DFT results

When a C atom (in C5MoO5; bonded to O and Mo; C-O 1.15 Å, C-Mo 2.04 Å; one of 4 alike) of the adsorbed product of the step Mo(CO)6 → Mo(CO)5* + CO on α-cristobalite SiO2(101) with 4.9 single silanols per nm² (coverage 0.61 per nm²) is calculated with HSE06 ΔSCF on r2SCAN+rVV10 geometries (remark: not checked against measurements; the product may have lower forms), the core-level C 1s binding-energy shift (relative to C bonded to O and Mo in gaseous hexacarbonylmolybdenum) is -1.10 eV.